dichromium boride (Cr₂B) in I4/mcm, tetragonal, chromium-site molybdenum (MoCr), 1 in 16 by r²SCAN -> DOS within ~0.4 eV of EF 0.748 states/eV per atom
molybdenum mononitride (MoN) in P6₃/mmc, hexagonal, molybdenum-site arsenic (AsMo) (site 1 of 2), 1 in 16 by MVS -> DOS within ~0.4 eV of EF 0.372 states/eV per atom
TaW3S7Te in P1 by vdW-DF3-opt2 (remark: doubtful) -> DOS within ~0.4 eV of EF 0.281 states/eV per atom
FeCoNiAl in F4̄3m, cubic by HSE -> DOS within ~0.4 eV of EF 0.306 states/eV per atom, degree of spin polarisation around EF -33.62 %, maximum local spin moment 3.489 μ_B
V₃C in Pnma, orthorhombic by LDA -> DOS within ~0.4 eV of EF 0.828 states/eV per atom
ScIrRuAs₂ in F222, orthorhombic by rev-vdW-DF2 -> DOS within ~0.4 eV of EF 0.494 states/eV per atom
LaYRu₂Si₂ in P4mm, tetragonal, lanthanum-site strontium (SrLa), 25% Sr by GGA-PBEsol -> DOS within ~0.4 eV of EF 0.659 states/eV per atom
CrMnAs in P4/nmm, tetragonal, manganese-site iron (FeMn), 1 in 8 by optPBE-vdW -> DOS within ~0.4 eV of EF 0.945 states/eV per atom, cell spin magnetic moment 0.070 μ_B, maximum local spin moment 2.679 μ_B